{"formula": "HfSi7C8", "sg": "P3m1, trigonal", "xc": "PBEsol", "E_form [eV per atom]": -0.19}
{"formula": "SnPb2C3", "sg": "Imm2, orthorhombic", "xc": "PBEsol", "E_form [eV per atom]": 1.22}